DFT results

Formula	Case	Method	Remark	Result
Sn-doped polar orthorhombic (Pca2_1) HfO2 with Sn on 6.25% of the cation sites and uncompensated vacancies on 1.56% of the O sites	unstressed, a single quasi-random Hf30Sn2O63 supercell, uniform P reversal in which polar and spacer layers trade places	r²SCAN+rVV10	-	V‡ per cation site 35.13 Å3; calculated E_gap (at the transition state) 3.49 eV
single Pt adatom on clean tetragonal W2N(001) (β-Mo2N structure)	-	transition-state theory on rev-vdW-DF2	the same calculation in r2SCAN+rVV10 missed its lab check on barriers; the surface is metastable, as it has a lower form	k_hop,2 per path, second-easiest direction (T = 25 °C) 7.4e-18 s⁻¹; k_hop,2 per path, second-easiest direction (T = 100 °C) 6.5e-12 s⁻¹; k_hop,2 per path, second-easiest direction (T = 250 °C) 3.9e-05 s⁻¹; k_hop,2 per path, second-easiest direction (T = 400 °C) 0.22 s⁻¹
aqueous [RuF(H2O)5]²⁺	octahedral, doublet	B3LYP-D4/C-PCM with 12 explicit outer waters	-	mean Ru–F bond distance 1.979 Å; average ruthenium–water bond length 2.064 Å; number of solute–H···OH₂ hydrogen bonds to the outer waters 10; no. of H-bonds accepted from outer H₂O 2
β-Si3N4(0001) (surface coverage per nm²: 6.0 Cl, 6.0 NH)	reaction Cl* + BuSH → SBu* + HCl (BuSH = butanethiol), supercell area 1.50 nm², p_gas = 10 Pa	transition-state theory on optB88-vdW//r²SCAN+rVV10	not checked against measurements	Arrhenius activation energy for desorption of the gaseous product at 250 °C 0.18 eV; log10(k_des/s⁻¹) of the gaseous product at 250 °C 12.4